Q: What does GGA-PBEsol give for wurtzite CdS (P63mc) (at 4 GPa)?
A: The lowest optical phonon at the zone centre (negative if imaginary) is 29.48 cm⁻¹.